DFT results

Q: What does r2SCAN meta-GGA give for ordered VIrGe0.5Si0.5 (#6)?
A: The formation energy is -0.65 eV per atom.

Task: estimate the r²SCAN+rVV10 result for Cl6K2SbTl (#146).
Answer: formation energy -1.58 eV per atom

Q: What does r²SCAN+rVV10 give for C16H19ClO2S (P-1)?
A: The mean Bader charge (C) is 0.05 e, the mean Bader charge (H) is 0.03 e, the mean Bader charge (O) is -1.25 e, the mean Bader charge (S) is 1.34 e and the mean Bader charge (Cl) is -0.26 e.

Q: What does r²SCAN+rVV10 give for K2HgBr2F2 (I4/mmm)?
A: The electron density of states mass is 0.51 m_e, the effective density of conduction states at 300 K is 9.2e+18 per cm³, the distance to the next conduction band is 3.77 eV, the hole mass is 2.8 m_e, the hole density of states mass is 9.2 m_e and the effective density of valence states at 300 K is 7e+20 per cm³.

Task: estimate the r2SCAN meta-GGA result for FeN (#216).
Answer: formation energy -0.15 eV per atom

Task: estimate the r2SCAN meta-GGA result for PtSiY2 (#11).
Answer: electrons per atom (filled shells, Y 4d) 2.0, band centre from the Fermi level (filled shells, Y 4d) -2.47 eV, electrons per atom (filled shells, Pt 5d) 8.9, band centre from the Fermi level (filled shells, Pt 5d) -3.72 eV, electrons per atom (filled shells, Si 3p) 3.3 and band centre from the Fermi level (filled shells, Si 3p) -2.38 eV

Q: What does r2SCAN meta-GGA give for LuNi2Si2 (#139)?
A: The interband ε2 (0.5 eV) is 50, the interband ε2 (0.75 eV) is 44, the interband ε2 (1 eV) is 27, the interband ε2 (1.25 eV) is 17, the interband ε2 (1.5 eV) is 14 and the interband ε2 (2 eV) is 9.7.

Q: What does r²SCAN+rVV10 give for Y8CTe3S3 (R-3m)?
A: The mean interband ε2 from 800 to 2500 nm is 18.